Within PBEsol, Ti3WAu2 [P4/mmm] is found to have a Debye temperature derived from elastic moduli of 267.3 K.
tetragonal ScZrAl [I4mm] was studied in HSE06, where its Debye temperature derived from elastic moduli equals 396.9 K.
Within HSE06, Sc4PSb3 [Cmmm] is found to have a Debye temperature derived from elastic moduli of 343.0 K.
orthorhombic SrZn<sub>2</sub>O<sub>3</sub> [Immm] was studied in PBEsol, where its Debye temperature derived from elastic moduli equals 446.4 K and its harmonic mean of the directional hole effective masses equals 1.006 m0.